Compound & Space group & Theory & Result \\
\hline
trigonal LaNiPdGa & No. 164 & r²SCAN & occupation n_4d per Pd atom 9.2; mean energy of the filled palladium 4d states measured from the Fermi level -3.53 eV; occupation n_4s per Ga atom 1.2; mean energy of the filled gallium 4s states measured from the Fermi level -7.07 eV; occupation n_4p per Ga atom 2.3; mean energy of the filled gallium 4p states measured from the Fermi level -2.90 eV \\
tetragonal Ag4GeO5 & No. 79 & r²SCAN & occupation n_2p per O atom 5.0; mean energy of the filled oxygen 2p states measured from the valence band edge -3.47 eV \\
orthorhombic lead monoselenide & No. 63 & r2SCAN+rVV10 & occupation n_6s per Pb atom 1.9; mean energy of the filled lead 6s states measured from the valence band edge -7.28 eV; occupation n_6p per Pb atom 1.6; occupation n_4p per Se atom 4.6; mean energy of the filled selenium 4p states measured from the valence band edge -2.02 eV \\
trigonal AuBi2 & No. 164 & r2SCAN+rVV10 & occupation n_5d per Au atom 9.6; mean energy of the filled gold 5d states measured from the Fermi level -5.04 eV; occupation n_6s per Bi atom 1.9; mean energy of the filled bismuth 6s states measured from the Fermi level -10.92 eV; occupation n_6p per Bi atom 3.2; mean energy of the filled bismuth 6p states measured from the Fermi level -2.86 eV \\
tetragonal YZnIn6 & No. 123 & r²SCAN & occupation n_5p per In atom 2.0; mean energy of the filled indium 5p states measured from the Fermi level -3.29 eV \\
CsCl-type ZrRu & - & r²SCAN & occupation n_4d per Zr atom 2.9; mean energy of the filled zirconium 4d states measured from the Fermi level -2.97 eV; occupation n_4d per Ru atom 7.4; mean energy of the filled ruthenium 4d states measured from the Fermi level -2.81 eV \\
orthorhombic YNiAl2 & No. 65 & r²SCAN & occupation n_4d per Y atom 2.1; mean energy of the filled yttrium 4d states measured from the Fermi level -2.06 eV; occupation n_3d per Ni atom 8.9; mean energy of the filled nickel 3d states measured from the Fermi level -2.07 eV; occupation n_3p per Al atom 2.4; mean energy of the filled aluminum 3p states measured from the Fermi level -2.63 eV \\
monoclinic copper diarsenate & No. 15 & r²SCAN & occupation n_3d per Cu atom 9.2; mean energy of the filled copper 3d states measured from the valence band edge -1.87 eV; occupation n_4s per As atom 0.5; mean energy of the filled arsenic 4s states measured from the valence band edge -9.86 eV; occupation n_4p per As atom 1.2; mean energy of the filled arsenic 4p states measured from the valence band edge -5.86 eV \\
monoclinic IrI2Br & No. 12 & r2SCAN+rVV10 & occupation n_5d per Ir atom 7.8; mean energy of the filled iridium 5d states measured from the valence band edge -2.52 eV; occupation n_5p per I atom 5.0; mean energy of the filled iodine 5p states measured from the valence band edge -2.94 eV; occupation n_4p per Br atom 5.2; mean energy of the filled bromine 4p states measured from the valence band edge -3.49 eV \\
hexagonal LuPbH & No. 187 & r²SCAN & occupation n_5d per Lu atom 2.2; mean energy of the filled lutetium 5d states measured from the Fermi level -3.26 eV; occupation n_4f per Lu atom 14; mean energy of the filled lutetium 4f states measured from the Fermi level -5.35 eV; occupation n_6s per Pb atom 1.5; mean energy of the filled lead 6s states measured from the Fermi level -8.77 eV \\
Fe5Rh2Pt & I4/mmm & r²SCAN & occupation n_3d per Fe atom 6.6; mean energy of the filled iron 3d states measured from the Fermi level -3.47 eV; occupation n_4d per Rh atom 8.4; mean energy of the filled rhodium 4d states measured from the Fermi level -3.34 eV; occupation n_5d per Pt atom 9.0; mean energy of the filled platinum 5d states measured from the Fermi level -4.59 eV \\
Pd8Ge2As & C2/m & r²SCAN & occupation n_4s per As atom 1.6; mean energy of the filled arsenic 4s states measured from the Fermi level -12.27 eV; occupation n_4p per As atom 3.4; mean energy of the filled arsenic 4p states measured from the Fermi level -4.91 eV \\